crystal & symmetry & method & result \\
\hline
orthorhombic ScFe$_{6}$Ga$_{6}$ & #71 & DFT-r2SCAN & first moment of the normalized scandium partial phonon density of states 186 cm^-1; first moment of the normalized iron partial phonon density of states 229 cm^-1; first moment of the normalized gallium partial phonon density of states 158 cm^-1 \\
rock-salt CdS & - & DFT-r2SCAN & first moment of the normalized cadmium partial phonon density of states 93 cm^-1; first moment of the normalized sulfur partial phonon density of states 191 cm^-1 \\
orthorhombic Sc$_{2}$S$_{3}$ & #62 & DFT-r2SCAN & first moment of the normalized scandium partial phonon density of states 199 cm^-1; first moment of the normalized sulfur partial phonon density of states 235 cm^-1 \\
orthorhombic CaAlO(BO$_{3}$) & #37 & DFT-r2SCAN & first moment of the normalized calcium partial phonon density of states 219 cm^-1; first moment of the normalized aluminum partial phonon density of states 486 cm^-1; first moment of the normalized boron partial phonon density of states 907 cm^-1; first moment of the normalized oxygen partial phonon density of states 500 cm^-1 \\
orthorhombic HgBeS$_{2}$ & #33 & DFT-r2SCAN & first moment of the normalized mercury partial phonon density of states 62 cm^-1; first moment of the normalized beryllium partial phonon density of states 467 cm^-1; first moment of the normalized sulfur partial phonon density of states 265 cm^-1 \\
double perovskite NaLa$_{2}$TaO$_{6}$ & - & DFT-r2SCAN & first moment of the normalized sodium partial phonon density of states 236 cm^-1; first moment of the normalized lanthanum partial phonon density of states 128 cm^-1; first moment of the normalized tantalum partial phonon density of states 175 cm^-1; first moment of the normalized oxygen partial phonon density of states 394 cm^-1 \\
tetragonal Rh$_{2}$VSn & #139 & DFT-r2SCAN & first moment of the normalized rhodium partial phonon density of states 144 cm^-1; first moment of the normalized vanadium partial phonon density of states 203 cm^-1; first moment of the normalized tin partial phonon density of states 153 cm^-1 \\
iodargyrite (AgI) & - & r2SCAN+rVV10 & first moment of the normalized silver partial phonon density of states 68 cm^-1; first moment of the normalized iodine partial phonon density of states 85 cm^-1 \\
monoclinic ordered Mg$_{0.5}$Cd$_{0.5}$Te$_{0.75}$Se$_{0.25}$ & #5 & r2SCAN+rVV10 & first moment of the normalized magnesium partial phonon density of states 234 cm^-1; first moment of the normalized cadmium partial phonon density of states 95 cm^-1; first moment of the normalized tellurium partial phonon density of states 102 cm^-1; first moment of the normalized selenium partial phonon density of states 136 cm^-1 \\
cubic Co$_{2}$Pd$_{2}$O$_{7}$ & #227 & r2SCAN+U & first moment of the normalized cobalt partial phonon density of states 185 cm^-1; first moment of the normalized palladium partial phonon density of states 269 cm^-1; first moment of the normalized oxygen partial phonon density of states 460 cm^-1 \\
ScAl7N8 & Cm & DFT-r2SCAN & first moment of the normalized scandium partial phonon density of states 329 cm^-1; first moment of the normalized aluminum partial phonon density of states 423 cm^-1; first moment of the normalized nitrogen partial phonon density of states 603 cm^-1 \\
Ba2ScAlSe5 & Cmc21 & r2SCAN+rVV10 & first moment of the normalized barium partial phonon density of states 89 cm^-1; first moment of the normalized scandium partial phonon density of states 195 cm^-1; first moment of the normalized aluminum partial phonon density of states 300 cm^-1; first moment of the normalized selenium partial phonon density of states 133 cm^-1 \\